First-principles data

Q: What does PET-OMat-S (machine-learned potential) give for Ta2W3CrC6 (Cm)?
A: The incompressibility is 336 GPa.

Q: What does PBEsol give for AgAl3 (P63/mmc, #194)?
A: The density of states N(E) averaged over approximately EF ± 0.2 eV is 0.453 states/eV per atom.